Ru(PF2)2(PF3)* → Ru(PF2)(PF3)* + PF2* on Ru(0001)
functional: optB88-vdW//rev-vdW-DF2
remark: the same calculation in rev-vdW-DF2 missed its lab check; a ligand is bound by another atom than usual
ETS − EIS, with the adsorbed reactant as initial state: 0.80 eV